DFT results

[PET-OMat-S (machine-learned potential)] monoclinic HfTi2N3 (space group C2/m), -0.5% biaxial strain in the (010) plane: cell volume per atom = 10.3 Å³ per atom
[TM] trigonal LaZrNbO6 (space group P-31c), on the lattice of LaTiNbO6: effective mass of electrons = 1.71 m_e
[r²SCAN] rhombohedral Ge5S2Se2Te (space group R3m): cell volume per atom = 23.4 Å³ per atom
[r²SCAN] monoclinic FePt2Ni8 (space group C2/m): total magnetic moment per atom = 0.87 μ_B/atom
[HSE06@PBE] GaAl5P4Sb2 (space group Cm): calculated smallest valence-to-conduction band gap at the same k-point = 1.311 eV
[GGA-PBEsol] orthorhombic Cs2AuBi (space group Cmcm): calculated band-gap energy = 0.89 eV
[AM05] orthorhombic Pb3SeTe2 (space group Immm): cell volume per atom = 32.6 Å³ per atom
[rev-vdW-DF2] trigonal Zr4SnSe6Te4 (space group P3m1): formation energy = -0.98 eV/atom